First-principles data

With HSE06-D3(BJ)//r2SCAN+rVV10, we obtain for the reaction O-H* + Ti(NMe2)4 → O-Ti(NMe2)3* + HNMe2 (first ligand exchange) on monoclinic ZrO₂(1̄11), hydroxylated with 2.3 nm⁻² terminal OH, 2.3 nm⁻² bridging OH and 2.3 nm⁻² H₂O (surface cell area 1.33 nm²) (remark: not checked against measurements) a pre-reaction adsorption energy, negative when bound of -1.15 eV, an overall reaction energy, from separated reactants to separated products of -1.45 eV, an E(separated products, best site found) − E(separated reactants) of -2.38 eV, an E_rxn with the gaseous product still adsorbed, relative to the separated reactants of -1.44 eV and a desorption energy of the gaseous product of -0.01 eV.